Simulation summary

LAK gives MgSbSe2Br in C2/m (remark: doubtful) an effective mass of electrons of 0.38 m_e.
HSEsol+SOC gives BiGaTeO6 in P312 an effective mass of electrons of 0.58 m_e.
rSCAN gives KNa3OBr2 in Immm an effective mass of electrons of 0.36 m_e.
HISS predicts that Ga5P2AsSb2 in Imm2 has an effective mass of electrons of 0.11 m_e.
HISS predicts that a nanosheet of Hf2Zr2SnS10 in C2/m (1 ML) has an effective mass of electrons of 0.45 m_e.
DFT (r2SCAN) predicts that SrMg5S6 in C2/m has an effective mass of electrons of 0.47 m_e.
DFT (r2SCAN) gives NaAcPb2Se4 in I-4m2 an effective mass of electrons of 0.28 m_e.
DFT (r2SCAN) gives CsCuS in Cmcm an effective mass of electrons of 0.38 m_e.
MS0 predicts that Sc2GaAlO6 in R-3 (remark: doubtful) has an effective mass of electrons of 1.90 m_e.
AK13 predicts that RbInSe2 in C2/m (remark: doubtful) has an effective mass of electrons of 0.56 m_e.
DFT (r2SCAN) gives CsAgSnCl6 in P312 an effective mass of electrons of 1.24 m_e.
hybrid DFT (HSE06) predicts that CaMgAgGaSe4 in I-4 has an effective mass of electrons of 0.20 m_e.